Calculated properties

Task: estimate the RPBE ΔSCF on r2SCAN+rVV10 geometries result for a C atom (in C2H6N; bonded to 3 H and N; one of 2 alike) of the adsorbed product of the step Hf(NMe2)4 → Hf(NMe2)3* + NMe2* on uncovered (111) face of aluminum (surface concentration Γ = 0.91 nm⁻²) (remark: not checked against measurements; the product may have lower forms).
Answer: core-level C 1s binding-energy shift (relative to C bonded to 3 H and N in gaseous Hf(NMe2)4, a mean over 8 such atoms, after adding the adsorbate-free surface's work function) -1.28 eV

Q: What does LAK on r2SCAN geometries give for In-doped CdTe (F-43m, 9.0×10²⁰ cm⁻³, 6.25% of Cd sites substituted) (ordered neutral dopants, r2SCAN+rVV10 lattice parameters of the pristine host, spin-orbit coupling neglected) (remark: not checked against measurements; its carriers are neither clearly free nor bound)?
A: The ΔE<sub>V</sub> on doping (host-core aligned) is -0.025 eV, the Bloch spectral weight of the VB edge is 99 %, the In character at the top of the valence band is 0.5 % and the valence band edge spin splitting (minority minus majority) is 0.020 eV.

Task: estimate the detailed balance with unit sticking on r2SCAN+rVV10//rev-vdW-DF2 result for surface-bound CH<sub>3</sub>I on silicon-terminated Mo<sub>5</sub>Si<sub>3</sub>(110) (remark: the same calculation in rev-vdW-DF2 missed its lab check on binding energies).
Answer: log10(k<sub>des</sub>/s⁻¹) at 200 °C 5.4, log10(k<sub>des</sub>/s⁻¹) at 300 °C 7.1 and log10(k<sub>des</sub>/s⁻¹) at 400 °C 8.2

Q: What does PBEsol on HSE06 geometries give for Au on Si's site next to interstitial vanadium (V, which isn't a vacancy) in diamond cubic Si (Fd-3m) (charge +2, spin 1, about C2v symmetry, nucleus: V with 9 Si at 2.45 to 2.77 Å and 1 Au at 2.75 Å, part of the defect and with the most spin)?
A: The net spin within the atom's Voronoi cell is 1.296 electrons.

Task: estimate the ωB97M-V/SMD//B3LYP-D4 with 12 explicit outer waters and a learned potential's vibrations result for the aqueous conversion of [Pb(C5H7O2)(OH)] (trigonal pyramidal, singlet, ligand bound by 2 carbonyl O) to [Pb(C5H7O2)(OH)(H2O)] (seesaw, singlet, ligand bound by 2 carbonyl O) (balanced by liquid water; ligand, in any protonation state: acetylacetonate) (remark: not checked against measurements; unsure by about 10 kJ/mol).
Answer: ΔG⦵ at 25 °C 2.0 kJ/mol

Task: estimate the optB88-vdW//rev-vdW-DF2 result for the reaction Ta(NH2)Cp2* + H* → Ta(NH2)(Cp)* + CpH* on N-terminated ε-TaN(10-11) (remark: this method puts whole depositions too far uphill).
Answer: reaction energy for separately adsorbed reactants and products -0.25 eV

Q: What does r2SCAN+rVV10 give for a normal Si-Si bond near the SiO<sub>2</sub>/Si<sub>0.25</sub>Ge<sub>0.75</sub>(001) interface (relaxed Si<sub>0.25</sub>Ge<sub>0.75</sub>) (0.7 Å into the Si0.25Ge0.75 from interface 2, total charge 0, reaction: Si-Si + H2O → Si-OH + H-Si) (remark: one path at one site in one model; the bonds that change differ from those named; the reactants have a lower arrangement; not checked against measurements)?
A: The E<sub>a</sub>,fwd is 1.72 eV and the energy of reaction (final minus initial state) is 0.19 eV.

Task: estimate the RPBE result for a single Zn adatom at a close-packed step of Mo(110).
Answer: energy change for attachment to the step from the lower terrace, relative to the terrace site -0.517 eV

Q: What does DD-PBE0 on HSE06 geometries give for a Li–Zr defect pair (LiGa–ZrGa) in beta-Ga<sub>2</sub>O<sub>3</sub> (C2/m, no. 12) (charge 0, spin 1/2, on the Ga site with 4 O at a mean 1.84 Å and the Ga site with 6 O at a mean 2.00 Å, about C1 symmetry, nucleus: Ga with 4 O at 1.81 to 1.89 Å, 1.89 Å from the atom with the most spin)?
A: The e²qQ/h for ⁶⁹Ga is -24.3 MHz and the net spin within the atom's Voronoi cell is -0.006 electrons.

Q: What does DFT (r2SCAN) give for an O atom (bonded to 2 In and 2 Zn; 3.35 Å from the defect) at an O vacancy (charge 0; the missing O was bonded to 2 In and 2 Zn; nearest metals In at 1.5 Å, Zn at 1.9 Å, Zn at 2.4 Å, In at 2.5 Å and Zn at 2.9 Å) in amorphous In-Zn oxide (In:Zn = 1:2) (remark: such values missed their lab check; a learned potential made the glass; includes a lasting rearrangement of the glass)?
A: The ¹⁷O C_Q is -1.68 MHz and the EFG asymmetry parameter η is 0.34.

Q: What does G0W0@ωB97X-D3(BJ)//ωB97X-D3(BJ) give for gaseous Ti(NMe2)3 (name: tris(dimethylamido)titanium) (remark: not checked against measurements)?
A: The negative of the energy of occupied level 13 relative to vacuum, counted from the highest, degenerate levels grouped is 22.6 eV and the negative of the energy of occupied level 14 relative to vacuum, counted from the highest, degenerate levels grouped is 26.8 eV.

Q: What does r2SCAN-D4//ωB97X-D3(BJ) give for gaseous AsH2(NiPr2) (name: (diisopropylamino)arsine) (remark: not checked against measurements; the ion is at best metastable)?
A: The IE_ad is 7.05 eV, the EA_ad is -0.30 eV and the vertical detachment energy of the anion is 1.07 eV.

Q: What does LAK on r2SCAN geometries give for an O atom (bonded to 3 Ga; 2.50 Å from the defect) at interstitial H (charge -1; as H on metal; nearest metals Ga at 1.5 Å, Ga at 2.3 Å, Ga at 2.9 Å, Ga at 3.3 Å and In at 3.4 Å) in In-Ga-O in the amorphous phase (In:Ga at. ratio 1:5) (remark: such values missed their lab check; a learned potential made the glass; usually not the lowest form at this charge)?
A: The ¹⁷O C_Q is 5.53 MHz.

Q: What does hybrid DFT (HSE06) give for a substitutional Fe impurity at the Hf site (FeHf) in ordered Hf<sub>0.5</sub>Zr<sub>0.5</sub>O<sub>2</sub> (Pc, no. 7) (polar orthorhombic phase, Hf and Zr in alternate (001) planes, charge +1, spin 5/2, about C1 symmetry, nucleus: O with 1 Fe at 1.86 Å and 2 Zr at 2.10 to 2.25 Å, 1.86 Å from the atom with the most spin) (remark: a lower, rearranged state exists)?
A: The p-projected spin magnetization within the atom's PAW sphere is 0.024 electrons.

Q: What does HISS give for interstitial O near the interface of Si4O5N2 on Si(001) (0.6 Å into the Si from interface 1, bonded to 2 Si at charge 0, Fermi level at the VBM of Si, against O2 molecules) (remark: one site in one model; not checked against measurements)?
A: The defect formation energy in charge state 0 is -4.93 eV.

Task: estimate the r2SCAN with semicore states result for an O atom (bonded to 2 In and 1 Ga at 1.90 to 2.18 Å) in In-Ga-O in the amorphous phase (In:Ga at. ratio 2:1) (defect-free, melt-quenched sample 3) (remark: such values missed their lab check; a learned potential made the glass).
Answer: ¹⁷O C_Q 3.58 MHz